Computed values

a-InGaZnO<sub>4</sub> obtained at a quenching rate of 270 K ps⁻¹, In atom (bonded to 5 O; 3.60 Å from the defect) at an O vacancy (charge +2; the missing O was bonded to 1 In, 1 Ga and 2 Zn; nearest metals In at 2.4 Å, Zn at 2.4 Å, Ga at 2.6 Å, Zn at 3.0 Å and Zn at 3.2 Å) / DFT (r2SCAN) (remark: such values missed their lab check, which had only other elements; a learned potential made the glass; the sign means little, as η is near 1) / quadrupole coupling constant C_Q of ¹¹⁵In -207 MHz / EFG asymmetry parameter η 1